GGA-PBE run on rock-salt HgTe (space group #225) finished: lattice constant a = 6.144 Å, density = 9.397 g/cm³, mean distance to the nearest neighbour = 3.072 Å; vs experiment: HgTe (F-43m): density 8.079 g/cm³ (single crystal, 290 K)
GGA-PBE run on orthorhombic PrCo8P5 (space group #59) finished: lattice constant a = 3.554 Å, lattice constant b = 10.44 Å, lattice constant c = 9.241 Å
GGA-PBEsol run on RbKPtI6 (space group F-43m), +0.75% uniaxial strain along [111] finished: lattice constant a = 11.12 Å, density = 5.227 g/cm³, mean distance to the nearest neighbour = 2.947 Å, shortest distance from K to its first shell of neighbours = 3.920 Å, longest distance from K to its first shell of neighbours = 3.951 Å, mean transverse strain = -0.179 %
GGA-PBEsol run on tetragonal TaNbSe5 (space group #107) finished: lattice constant a = 6.766 Å, lattice constant c = 11.89 Å, density = 4.079 g/cm³, mean distance to the nearest neighbour = 2.426 Å, shortest distance from Nb to its first shell of neighbours = 2.392 Å, longest distance from Nb to its first shell of neighbours = 2.467 Å
GGA-PBE run on hexagonal ordered Ba0.5Sr0.5Pt5 (space group #191), (0001) biaxial strain, ε = -1% finished: lattice constant a = 5.482 Å, lattice constant c = 8.834 Å, density = 15.71 g/cm³, mean distance to the nearest neighbour = 2.787 Å, shortest distance from Ba to its first shell of neighbours = 3.165 Å, longest distance from Ba to its first shell of neighbours = 3.527 Å
GGA-PBE run on Sn2Pb3Si3 (space group Pm), -2.4% biaxial strain in the (001) plane finished: lattice constant a = 7.447 Å, lattice constant b = 3.880 Å, lattice constant c = 8.600 Å, density = 6.303 g/cm³, mean distance to the nearest neighbour = 2.582 Å, shortest distance from Si to its first shell of neighbours = 2.339 Å
GGA-PBEsol run on orthorhombic TaNbCrN3 (space group #44) finished: lattice constant a = 3.049 Å, lattice constant b = 4.286 Å, lattice constant c = 9.105 Å, density = 10.27 g/cm³, mean distance to the nearest neighbour = 2.101 Å
GGA-PBE run on In6TeS2Se3, 2D sheet finished: lattice constant a = 7.054 Å, mean distance to the nearest neighbour = 2.647 Å, height between the outermost atoms = 5.636 Å, shortest distance from S to its first shell of neighbours = 2.566 Å, longest distance from S to its first shell of neighbours = 2.566 Å
GGA-PBEsol run on hexagonal Al2CO (space group #187) finished: lattice constant a = 3.454 Å, lattice constant c = 4.066 Å, density = 3.241 g/cm³, mean distance to the nearest neighbour = 1.994 Å, shortest distance from Al to its first shell of neighbours = 1.994 Å, longest distance from Al to its first shell of neighbours = 2.033 Å; vs experiment: Al2CO (wurtzite type, P63mc): density 3.09 g/cm³ (X-ray density, x-ray diffraction)
DFT-LDA run on tetragonal Hf2SnSiO8 (space group #119), (001) biaxial strain, ε = +2% finished: lattice constant a = 6.764 Å, lattice constant c = 6.246 Å, density = 7.343 g/cm³, mean distance to the nearest neighbour = 1.838 Å, shortest distance from Hf to its first shell of neighbours = 2.071 Å, strain normal to the (001) plane = -1.222 %
GGA-PBEsol run on tetragonal SrCaHfIrO6 (space group #82) finished: lattice constant a = 5.563 Å, lattice constant c = 8.042 Å, density = 7.932 g/cm³, mean distance to the nearest neighbour = 2.101 Å
GGA-PBEsol run on 4H-ZnS, (0001) biaxial strain, ε = -1.6% finished: lattice constant a = 3.726 Å, lattice constant c = 12.53 Å, density = 4.298 g/cm³, mean distance to the nearest neighbour = 2.301 Å, shortest distance from Zn to its first shell of neighbours = 2.301 Å, longest distance from Zn to its first shell of neighbours = 2.316 Å; vs experiment: unstrained ZnS (4H, P63mc): a = 3.814, c = 12.46 Å; unstrained ZnS (phase not stated): density 4.079 g/cm³ (300 K)